In3BP2As2 (space group No. 160) by PET-OMAD-S (machine-learned potential) → stiffness matrix element C44 24.70 GPa, Poisson's ratio (Hill) 0.320, calculated Vickers hardness (empirical relation) 4.204 GPa, longitudinal sound velocity v_l (polycrystalline) 4.542 km/s, polycrystalline transverse sound velocity 2.338 km/s, Debye temperature from elastic constants 273.7 K
MoCSi (space group No. 107), -1.6% biaxial strain in the (001) plane by DFT (PBEsol) (remark: without LO-TO splitting) → highest optical phonon frequency at Γ 497 1/cm
PbSiGe6 (space group No. 38), +1.6% uniaxial strain along [010], other dimensions held by GFN1-xTB (tight binding) (remark: doubtful: the k-mesh, or the interpolation on it, may be too coarse) → D(E) averaged from about 0.2 eV below to about 0.2 eV above E_F 0.061 states/eV per atom
GaAlSb2 (gallium aluminum antimonide) (space group No. 115) by DFT (PBE) → calculated electronic band gap 0.34 eV